Computed values

## Ta$_4$WNb (#123)
LDA results
theoretical band gap: 0.00 eV

## ZrNbSe$_4$ (#119), -1% [001] uniaxial strain
HSE06 results
theoretical band gap: 0.00 eV

## SrLaAu$_2$Sn$_2$ (#12)
HSE06 results
theoretical band gap: 0.00 eV

## TaNbRu (#42)
HISS results
theoretical band gap: 0.00 eV

## WRuAg$_2$ (#63)
BLYP results
theoretical band gap: 0.00 eV

## InGaTe2 (P3m1), -2.4% biaxial strain in the (0001) plane
r2SCAN+rVV10 results
theoretical band gap: 0.82 eV

## La$_2$Hf$_2$O$_7$ (#12)
GW (G0W0 from r2SCAN) results
theoretical band gap: 5.72 eV
observed: La2Hf2O7 (Fd-3m): band gap = 5.6 eV (film, photoconductivity)

## RbAg$_2$H$_3$ (#71)
HSE06 results
theoretical band gap: 2.04 eV

## CdSnN$_2$ (#166)
HSE06 results
theoretical band gap: 0.81 eV

## Al$_4$PSb$_3$ (#121), in the unit cell of Al$_4$AsSb$_3$
PBEsol results
theoretical band gap: 1.00 eV

## In2AlGaAs2Sb2 (Pm), -1.5% biaxial strain in the (001) plane
QSGW results
theoretical band gap: 0.69 eV

## CdZnSnSe$_4$ (#82), (001)-plane biaxial strain: +2%, cell clamped out of plane
HSEsol results
theoretical band gap: 1.63 eV